{"compound": "RbCuO", "space_group": "I4/mmm", "method": "r²SCAN+rVV10", "formation energy from the elements [eV/atom]": -1.07}